Calculated properties

DD-PBE0 on HSE06 geometries gives V_C–Al_Si in 4H-silicon carbide (4H polytype, charge -2, spin 1/2, on the hexagonal site of Si and the quasi-cubic site of C, about Cs symmetry, nucleus: C with 4 Si at 1.87 to 1.94 Å, 1.94 Å from the atom with the most spin, mean of 2 alike) an isotropic ¹³C hyperfine coupling a of 33.0 MHz, an axial ¹³C hyperfine coupling b (A∥ = a + 2b) of 7.41 MHz and a net spin on the atom (in its Voronoi cell) of 0.074 electrons.